crystal, case, functional, remark, "shortest C–Ti distance between the molecule and the surface (C in the molecule, Ti in the surface) [Å]", "Δz of the precursor's Ru from the undisturbed layer's top heavy atom, positive above it [Å]", Bader net charge of the adsorbate [e]
clean (100) surface of TiN, "(benzene)(1,3-cyclohexadiene)ruthenium adsorbed on a full inhibitor layer of acetic acid (bound by AcOH → C2H3O2* + ½ H2; 5.6 per nm²), less one molecule per cell,, supercell area of 1.78 nm²", r²SCAN+rVV10, its electronic state is in doubt, 3.18, 0.9, 0.01